First-principles data

Formula & Symmetry & Case & Theory & Calculated band gap [eV] \\
\hline
Au$_{2}$InAlS$_{2}$Se$_{2}$ & C2, #5 & -3% biaxial strain in the (010) plane & r2SCANh & 2.71 \\
AgNi & Pm-3m, #221 & - & DFT-LDA & 0.00 \\
NiAl2 & Fm-3m & - & GW (G0W0 from PBE) & 0.00 \\
Zr$_{2}$AuZn & Cmmm, #65 & - & MS-PBEl & 0.00 \\
dolomite-type BaB$_{2}$SnO$_{6}$ & - & - & PBEsol+U & 3.73 \\
Al$_{2}$B$_{3}$N$_{5}$ & I-4m2, #119 & -2% biaxial strain in the (100) plane & HSE & 3.66 \\
MgHgTe$_{2}$ & P3m1, #156 & on the lattice of CdHgTe2 & HSE & 0.94 \\
MgCd$_{2}$S$_{3}$ & P3m1, #156 & -3% biaxial strain in the (0001) plane & r²SCAN & 1.87 \\